When the band of the bend of OH bonded to Hf and Si (one mode per cell) at the reacting site after the step Hf-O-H* + SiH(NMe2)3 → Hf-O-SiH(NMe2)2* + HNMe2 (earlier: HfCl4 binds at O-H and loses Cl as HCl, then H2O replaces the grafted group's Cl with OH, releasing HCl (three times)) on α-cristobalite SiO2(101) with 4.9 single silanols per nm² (1.6 nm² cell) is calculated with DFT (PBEsol) (remark: such values missed their lab check in r2SCAN+rVV10; the product may have lower forms), the harmonic vibrational wavenumber ν̃ is 960 1/cm.